DFT results

formula  system  method  remark  log10 θ_mol,eq (fractional, non-reactive) at 250 °C
amorphous SiO2 with 4.1 OH per nm²  dicarbonyl(cyclopentadienyl)(ethyl)ruthenium adsorbed on a full inhibitor layer of (dimethylamino)trimethylsilane (bound by SiMe3(NMe2) + H* → SiC3H9* + C2H7N; 2.8 per nm²), less one molecule per cell,, 1.45 nm² cell, gas at 10 Pa  transition-state theory on HSE06-D3(BJ)//r2SCAN+rVV10  not checked against measurements; one patch of a glass that a learned potential made; the slab has a lower form; with estimated vibrations  -7.1